Within HLE17, Au3AgCu2 (P4/mmm) is found to have an average DOS within approximately ±0.2 eV of the Fermi level of 0.258 states/eV per atom.
CrRh2 (Immm) was studied in r2SCAN (remark: not the ground state; doubtful: a missing or small moment may come from starting with too little spin, or none), where its average DOS within approximately ±0.2 eV of the Fermi level equals 1.209 states/eV per atom.
MgYSiGe2 (P3m1) (on the lattice of MgYGaGe2) was studied in LDA, where its average DOS within approximately ±0.2 eV of the Fermi level equals 0.454 states/eV per atom.
Ni4InGe3 (Im-3m) (on the lattice of Ni4AlGe3) was studied in r²SCAN+rVV10, where its average DOS within approximately ±0.2 eV of the Fermi level equals 0.363 states/eV per atom and its max. atomic spin moment ms equals 0.000 μB.
Ti3Cu (Pm-3n) (on the lattice of Ti3Au) was studied in HISS+SOC, where its average DOS within approximately ±0.2 eV of the Fermi level equals 0.757 states/eV per atom.
Within HSE06, TiN (P6_3/mmc) (started as P63/mmc) is found to have an average DOS within approximately ±0.2 eV of the Fermi level of 0.390 states/eV per atom and an average vF of 6.031 10⁵ m/s.
TiTa3 (P4/mmm) was studied in PBEsol, where its average DOS within approximately ±0.2 eV of the Fermi level equals 1.614 states/eV per atom, its average vF equals 4.145 10⁵ m/s, its direction-averaged Drude plasma frequency equals 7.567 eV, its bare in-plane plasma frequency ωp,ab equals 7.436 eV, its ωp ∥ c equals 7.823 eV and its orientationally averaged ρλ figure of merit equals 4.452 10⁻¹⁶ Ω m².
Within WC, V6AlSb (Pm-3) is found to have an average DOS within approximately ±0.2 eV of the Fermi level of 1.609 states/eV per atom.
Ta3Ni2 (I4/mmm) was studied in BEEF-vdW, where its average DOS within approximately ±0.2 eV of the Fermi level equals 0.773 states/eV per atom, its G_VRH equals 59.38 GPa, its Young's modulus (Voigt–Reuss–Hill average) equals 162.2 GPa, its elastic stiffness constant C11 equals 240.2 GPa, its elastic stiffness constant C12 equals 205.8 GPa and its elastic stiffness constant C13 equals 165.5 GPa.
SrHgIn2Ge (I4mm) (-1.6% biaxial strain in the (110) plane) was studied in r2SCAN, where its average DOS within approximately ±0.2 eV of the Fermi level equals 0.280 states/eV per atom, its energy relative to the unstrained structure equals 2.241 meV/atom and its average in-plane stress (σxx + σyy)/2 (tensile > 0) equals -0.992 GPa.
HfNiBi (F-43m) (+3% biaxial strain in the (110) plane, other dimensions held) was studied in SCAN, where its average DOS within approximately ±0.2 eV of the Fermi level equals 0.624 states/eV per atom and its average vF equals 4.602 10⁵ m/s.
BaCaPd2Al4 (Amm2) was studied in HSE06, where its average DOS within approximately ±0.2 eV of the Fermi level equals 0.324 states/eV per atom, its G_VRH equals 32.94 GPa, its Young's modulus (Voigt–Reuss–Hill average) equals 81.43 GPa, its ν_VRH equals 0.236, its polycrystalline longitudinal sound velocity equals 4.557 km/s and its isotropic aggregate VS equals 2.678 km/s.
RuRh (Pmmn) (on the lattice of RuPt) was studied in AM05, where its average DOS within approximately ±0.2 eV of the Fermi level equals 1.112 states/eV per atom and its average vF equals 4.590 10⁵ m/s.
Within LDA, Pb2Si3Ge5 (R3m) is found to have an average DOS within approximately ±0.2 eV of the Fermi level of 0.095 states/eV per atom.
Within PBEsol, Co2AgAl3 (P4/mmm) is found to have an average DOS within approximately ±0.2 eV of the Fermi level of 0.515 states/eV per atom, a G_VRH of 67.72 GPa, a Young's modulus (Voigt–Reuss–Hill average) of 176.7 GPa, an elastic stiffness constant C11 of 262.9 GPa, an elastic stiffness constant C12 of 90.86 GPa and an elastic stiffness constant C13 of 129.1 GPa.
Within r2SCAN, Zr4Mo (C2/m) (on the lattice of Ta4Mo) is found to have an average DOS within approximately ±0.2 eV of the Fermi level of 1.063 states/eV per atom, a direction-averaged Drude plasma frequency of 5.499 eV and an orientationally averaged ρλ figure of merit of 7.829 10⁻¹⁶ Ω m².
Within r²SCAN+SOC, Ba2Fe2OSe2F2 (I4/mmm) is found to have an average DOS within approximately ±0.2 eV of the Fermi level of 0.242 states/eV per atom, a max. atomic spin moment ms of 3.549 μB and a max. abs. orbital moment on a single atom of 0.055 μB.
Si3C (P-4m2) (+0.8% biaxial strain in the (001) plane) was studied in LDA, where its average DOS within approximately ±0.2 eV of the Fermi level equals 0.116 states/eV per atom.
Within HSE06, PtZnAg2 (P-6m2) (on the lattice of PtAuAg2) is found to have an average DOS within approximately ±0.2 eV of the Fermi level of 0.256 states/eV per atom.
Within vdW-DF3-opt1, Sr3CaMg2 (P4/mmm) is found to have an average DOS within approximately ±0.2 eV of the Fermi level of 0.994 states/eV per atom.
Ta2Se3 (P2_1/m) (-2.4% biaxial strain in the (100) plane) was studied in mBEEF, where its average DOS within approximately ±0.2 eV of the Fermi level equals 0.355 states/eV per atom.
Within r2SCAN, Sc3In (P63/mmc) (on the lattice of Ti3In) is found to have an average DOS within approximately ±0.2 eV of the Fermi level of 1.552 states/eV per atom.
Ru2N (R-3m) (at 8 GPa) was studied in r²SCAN+SOC, where its average DOS within approximately ±0.2 eV of the Fermi level equals 1.015 states/eV per atom and its average vF equals 4.411 10⁵ m/s.
Within LDA (VWN), CaLaIr (I4mm) (on the lattice of CaLaNi) (remark: doubtful) is found to have an average DOS within approximately ±0.2 eV of the Fermi level of 0.674 states/eV per atom and an average vF of 2.341 10⁵ m/s.
Within r2SCAN, Sr3PdAl3Ge2 (P-62m) (on the lattice of Ca3PdAl3Ge2) (remark: doubtful) is found to have an average DOS within approximately ±0.2 eV of the Fermi level of 0.381 states/eV per atom.
Within HISS, Pd5Al (C2/m) (on the lattice of Pd5Sn) is found to have an average DOS within approximately ±0.2 eV of the Fermi level of 0.352 states/eV per atom.
Within PBEsol, Nb5Au (P4/mmm) is found to have an average DOS within approximately ±0.2 eV of the Fermi level of 1.048 states/eV per atom.
Within optB88-vdW, In3P2As (P-3m1) is found to have an average DOS within approximately ±0.2 eV of the Fermi level of 0.514 states/eV per atom.
BaLa (Cmmm) was studied in WC, where its average DOS within approximately ±0.2 eV of the Fermi level equals 1.641 states/eV per atom, its average vF equals 2.655 10⁵ m/s, its direction-averaged Drude plasma frequency equals 3.689 eV and its orientationally averaged ρλ figure of merit equals 14.29 10⁻¹⁶ Ω m².
Within PBEsol, Cu3Si (P4/mmm) (on the lattice of Ru3Si) is found to have an average DOS within approximately ±0.2 eV of the Fermi level of 0.296 states/eV per atom, an average vF of 8.244 10⁵ m/s, a direction-averaged Drude plasma frequency of 7.538 eV, a bare in-plane plasma frequency ωp,ab of 7.842 eV, an ωp ∥ c of 6.892 eV and an orientationally averaged ρλ figure of merit of 8.527 10⁻¹⁶ Ω m².
Hf2ZrRh (P4/mmm) was studied in r2SCAN, where its average DOS within approximately ±0.2 eV of the Fermi level equals 0.870 states/eV per atom and its average vF equals 3.631 10⁵ m/s.
Within PBEsol, Zn4AuCu (P4/mmm) (on the lattice of Pd4AuCu) is found to have an average DOS within approximately ±0.2 eV of the Fermi level of 0.228 states/eV per atom, a direction-averaged Drude plasma frequency of 8.630 eV, a bare in-plane plasma frequency ωp,ab of 8.711 eV, an ωp ∥ c of 8.465 eV, an orientationally averaged ρλ figure of merit of 8.951 10⁻¹⁶ Ω m² and a basal-plane ρλ of 8.670 10⁻¹⁶ Ω m².